First-principles data

SOGGA predicts that the orthorhombic In2AlSb3(100) surface (Pmmn, orthorhombic) (d_slab = 10.0 Å) has a γ_surf of 0.5 J m-2.